Calculated properties

The reaction Cl* + H* → HCl(g) (recombinative desorption) at two bonded surface atoms (Al-Cl and N-H) on otherwise bare AlN(11-20) surface (1.07 nm² cell) was studied in HSE06-D3(BJ)//r²SCAN+rVV10 (remark: not checked against measurements), where its energy of reaction including desorption of the gaseous product equals 2.71 eV. Within rev-vdW-DF2, the reaction CH3NHCH* → CH3NHC* + H* on Co/Si-terminated CoSi2(110) (remark: not checked against measurements) is found to have a reaction energy for separately adsorbed reactants and products of 0.45 eV. Within optB88-vdW//rev-vdW-DF2, NO* + * → N* + O* on Ir(100), with * a surface site (remark: not checked against measurements) is found to have a reaction energy for separately adsorbed reactants and products of -0.66 eV. The reaction Sb(CH3)3(g) → Sb(CH3)2* + CH3* (dissociative adsorption) at the two atoms of one dimer (bare As and bare As) on clean (001) surface of GaAs in the β2(2×4) structure (the dimer is a top one, 2.55 nm² cell) was studied in HSE06-D3(BJ)//r²SCAN+rVV10 (remark: not checked against measurements), where its E_rxn (product vs. separated reactants) equals 0.58 eV and its reaction energy relative to the separated reactants, product at the best site found equals -0.81 eV. Within r²SCAN+rVV10//rev-vdW-DF2, ligand loss from adsorbed Al(N(CH3)2)3Cl to adsorbed Al(N(CH3)2)2Cl plus adsorbed N(CH3)2 on D0₂₃ ZrAl3(110) with Al termination (remark: this method puts whole depositions too far uphill) is found to have a reaction energy for separately adsorbed reactants and products of -1.27 eV. Within optB88-vdW//rev-vdW-DF2, the reaction Rh(EtCp)(cod)* + O* → Rh(cyclo[CCH2CH2CHCHCH2CH2CH])(EtCp)* + OH* on Rh(100) (cod: 1,5-cyclooctadiene) (remark: this method puts whole depositions too far uphill; an adsorbed state has a lower form, perhaps behind a barrier; an adsorbate's ring lies on the surface, and has nearly left its metal) is found to have a reaction energy for separately adsorbed reactants and products of -2.06 eV. Within RPBE//rev-vdW-DF2, the reaction Si3H8* → SiH3SiH2SiH2* + H* on Si-terminated PtSi(011) (axes b < a < c) precovered with 3.8 CH2CHCH2 per nm² (1.58 nm² cell) (remark: not checked against measurements) is found to have a reaction energy for separately adsorbed reactants and products of -0.40 eV. Within optB88-vdW//rev-vdW-DF2, SiHCl3(a) → SiCl3(a) + H(a) on Ti5Si3(0001)-Si/Ti (remark: not checked against measurements; the program warned about an electronic state) is found to have a reaction energy for separately adsorbed reactants and products of -1.39 eV.